{"compound": "MgSc2O4", "space_group": "Fd-3m, cubic", "method": "r2SCAN+rVV10", "pressure coefficient of the mean refractive index [10⁻³ per GPa]": 0.28, "stress-optical constant C_max [per TPa]": 3.40, "maximum acousto-optic figure of merit M2 for longitudinal waves [10⁻¹⁵ s³/kg]": 0.20, "max. Brillouin FOM (n⁷p²/ρv) [10⁻⁹ m² s/kg]": 33.9}
{"compound": "ZnGaAsS", "space_group": "R3m, rhombohedral", "method": "r2SCAN+rVV10", "pressure coefficient of the mean refractive index [10⁻³ per GPa]": -9.89, "stress-optical constant C_max [per TPa]": 18.54, "maximum acousto-optic figure of merit M2 for longitudinal waves [10⁻¹⁵ s³/kg]": 21.04, "max. Brillouin FOM (n⁷p²/ρv) [10⁻⁹ m² s/kg]": 173}